Ge5Sn3 (No. 156), -3.6% [0001] uniaxial strain by DFT (PBE) -> volume 27.7 Å3/atom
InBSb2 (No. 160) by DFT-LDA -> volume 25.0 Å3/atom
Hf2Ag (No. 139), (001)-plane biaxial strain: +3% by DFT (r2SCAN) -> volume 20.9 Å3/atom
SbTe2I (No. 51) by WC -> volume 35.1 Å3/atom
Y2Mg3Ag5 (No. 38) by DFT (PBEsol) -> volume 21.6 Å3/atom
TiMoRh3Co3 (No. 99) by PET-OMat-S (machine-learned potential) -> volume 12.9 Å3/atom
InBP2 (No. 160), (0001)-plane biaxial strain: +1% by PBE+D3 -> volume 18.5 Å3/atom
CdMnTe2 (No. 8), (001)-plane biaxial strain: -1.5% by DFT (PBE) -> volume 33.3 Å3/atom